Calculated properties

Within r²SCAN+rVV10, tungsten(IV) selenide (P63/mmc, no. 194) (2H, uniaxial tensile stress along [10-10]) is found to have a d(W–Se) of the most stretched bond at tensile strain ε = 27.5% of 2.899 Å, a d(W–Se) of the most stretched bond at tensile strain ε = 30% of 2.961 Å and a d(W–Se) of the most stretched bond at tensile strain ε = 32.5% of 3.036 Å.